DFT results

When FeCo2Ir (P4/mmm) is calculated with r2SCAN, the colour CIELAB (L*) is 79, the colour CIELAB (a*) is 5, the colour CIELAB (b*) is -1 and the colour CIELAB (C*) is 5. We ran r2SCAN on AuZn3 (P6_3/mmc) and found that its colour CIELAB (L*) is 86, its colour CIELAB (a*) is -2, its colour CIELAB (b*) is -6 and its colour CIELAB (C*) is 7.